Computed values

formula; space group; system; theory; remark; result
monoclinic Ca₈Ni₃Pt; #6; uniaxial strain ε = -1.6% along [001]; r2SCAN; -; "density of states within about 0.4 eV of the Fermi level 0.702 states/eV per atom; energy relative to the unstrained cell 0.996 meV/atom; uniaxial stress, positive in tension -0.652 GPa"
Cu9In2Ge; P4/mmm; -; HISS+SOC; -; density of states within about 0.4 eV of the Fermi level 0.242 states/eV per atom
μ-Nb₆Co₇; -; -; PBEsol; -; "density of states within about 0.4 eV of the Fermi level 1.265 states/eV per atom; spin polarisation near the Fermi level -2.76 %; largest spin moment on one atom 0.679 μB"
tetragonal Sc₈Fe₃RuPd₄; #139; uniaxial [001] strain of +1%, laterally clamped; r2SCAN; -; "density of states within about 0.4 eV of the Fermi level 0.339 states/eV per atom; energy relative to the unstrained cell 0.966 meV/atom; uniaxial stress, positive in tension 2.150 GPa"
W5Se8; C2/m; on the lattice of W5Te8; r2SCAN; -; density of states within about 0.4 eV of the Fermi level 0.609 states/eV per atom
orthorhombic In₇Pb₅; #25; -; HSE06; -; density of states within about 0.4 eV of the Fermi level 0.414 states/eV per atom
trigonal Hf₆NO; #147; -; OFR2; -; density of states within about 0.4 eV of the Fermi level 0.523 states/eV per atom
ZrMnPt2; Pmmm; -; MS-B86bl; not the ground state; "density of states within about 0.4 eV of the Fermi level 0.742 states/eV per atom; largest spin moment on one atom 3.066 μB"
IrPtCuAl3; Cmmm; -; r2SCAN; -; density of states within about 0.4 eV of the Fermi level 0.282 states/eV per atom
monoclinic Ni₂BC; #6; -; OFR2; -; density of states within about 0.4 eV of the Fermi level 0.498 states/eV per atom
trigonal ordered Sn₀.₅Ge₀.₅Pb₅; #156; -; r2SCAN; -; density of states within about 0.4 eV of the Fermi level 0.258 states/eV per atom
monoclinic Sn₆S₅; #12; using the Pb₆S₅ cell parameters; TM; -; density of states within about 0.4 eV of the Fermi level 0.340 states/eV per atom
tetragonal Ti₂Si₃; #116; -; PBEsol; -; density of states within about 0.4 eV of the Fermi level 0.779 states/eV per atom
tetragonal CrRhPtPd; #99; +3% isotropic strain within the (100) plane; vdW-DF2; -; "density of states within about 0.4 eV of the Fermi level 1.036 states/eV per atom; largest spin moment on one atom 2.108 μB"
Pb3TaSn2O9; P-3m1; -; PBEsol; -; density of states within about 0.4 eV of the Fermi level 0.245 states/eV per atom
cubic quadruple perovskite SrMn₇O₁₂; -; -2% isotropic strain within the (001) plane; r2SCAN; doubtful: two programs disagree under PBEsol; density of states within about 0.4 eV of the Fermi level 0.148 states/eV per atom
monoclinic HfMoZr₄N₆; #6; uniaxial strain ε = +1.2% along [001]; HSE06; -; density of states within about 0.4 eV of the Fermi level 0.249 states/eV per atom
cubic AuSnSb; #198; -; r2SCAN; -; density of states within about 0.4 eV of the Fermi level 0.379 states/eV per atom
orthorhombic La₄SiSbTe₂; #74; -; PBEsol; -; density of states within about 0.4 eV of the Fermi level 0.405 states/eV per atom
rhombohedral MgVO₃; #148; spin-polarized, FM; LDA; -; "density of states within about 0.4 eV of the Fermi level 0.542 states/eV per atom; spin polarisation near the Fermi level 82.11 %; largest spin moment on one atom 0.925 μB"
orthorhombic InGeBi; #62; using the InSnBi cell parameters; r2SCAN; -; density of states within about 0.4 eV of the Fermi level 0.451 states/eV per atom
orthorhombic Ti₅TaRu₆; #65; -3% isotropic strain within the (100) plane; SCAN; -; density of states within about 0.4 eV of the Fermi level 0.410 states/eV per atom
AgInS2; Pmn21; -; r2SCAN; -; density of states within about 0.4 eV of the Fermi level 0.056 states/eV per atom
monoclinic Fe₈Al₂Si; #12; non-spin-polarized; PBEsol; -; "density of states within about 0.4 eV of the Fermi level 1.574 states/eV per atom; energy relative to the ferromagnetic start 161.8 meV per Fe atom"
MgPt2Ni; P4/mmm; spins ferromagnetic; PBEsol; -; "density of states within about 0.4 eV of the Fermi level 0.941 states/eV per atom; spin polarisation near the Fermi level -13.37 %; shear modulus (Hill average) 81.41 GPa; Young's modulus (Hill average) 212.6 GPa; elastic constant C11 269.8 GPa; elastic constant C12 157.4 GPa"
tetragonal Zr₈Rh₂FeNi; #90; -2.25% isotropic strain within the (001) plane; PBEsol; -; "density of states within about 0.4 eV of the Fermi level 1.122 states/eV per atom; energy relative to the unstrained cell 13.95 meV/atom; mean in-plane stress, positive in tension -5.767 GPa"
trigonal CuGeF₆; #147; -; r2SCAN; doubtful: the average over energy may be far from the value at the Fermi level itself, and can even change the other way; density of states within about 0.4 eV of the Fermi level 0.297 states/eV per atom
trigonal PtTiNb₂S₈; #156; under 4.5 GPa; GFN1-xTB (tight binding); -; density of states within about 0.4 eV of the Fermi level 0.906 states/eV per atom
Ag2Mn2TiSe6; P-31m; -; PBEsol; -; "density of states within about 0.4 eV of the Fermi level 0.585 states/eV per atom; spin polarisation near the Fermi level 30.05 %; largest spin moment on one atom 3.503 μB"
tetragonal CoOF; #92; -; PBEsol; not the ground state; "density of states within about 0.4 eV of the Fermi level 0.732 states/eV per atom; spin polarisation near the Fermi level -31.43 %; largest spin moment on one atom 1.561 μB"
monoclinic W₂Re₃S₆Se₄; #8; -; LDA; -; density of states within about 0.4 eV of the Fermi level 0.360 states/eV per atom
monoclinic Ge₆Si₅C₃; #8; uniaxial strain ε = -1% along [001]; AM05; -; density of states within about 0.4 eV of the Fermi level 0.065 states/eV per atom